First-principles data

[HSE06-D3(BJ)//r2SCAN+rVV10] hydroxylated α-Al₂O₃(0001) surface bearing 15.3 bridging OH per nm², reaction O-H* + (O)2GaEt* → (O)3Ga* + C2H6 (later ligand exchange; following O-H* + GaEt3 → O-GaEt2* + C2H6 and then O-H* + O-GaEt2* → (O)2GaEt* + C2H6; the grafted Ga is bonded to two O and one OH of the surface), 1.37 nm² cell (remark: r2SCAN+rVV10 missed its lab check on barriers): barrier height ΔE‡ = 1.61 eV, back-reaction barrier from the surface-bound products = 1.30 eV
[r2SCAN+rVV10] GaSb(110) (clean surface), etch step CH3Cl(g) → CH3 (on 1 Sb) + Cl (on 1 Ga) (CH3Cl breaking its C-Cl bond), 1.58 nm² cell (remark: not checked against measurements): activation energy from the adsorbed state = 0.50 eV, barrier height relative to the separated reactants = 0.02 eV, reverse barrier height = 1.46 eV, E_a,overall (largest value of later-state energy minus earlier-state energy) = 0.50 eV